First-principles data

DFT (r2SCAN) predicts that La3O4Br (Cm) has a magnetic moment per atom of 0.00 μB/atom.
DFT (r2SCAN) predicts that Sb2S3 (antimony sulfide) (Fdd2) has a magnetic moment per atom of 0.00 μB/atom.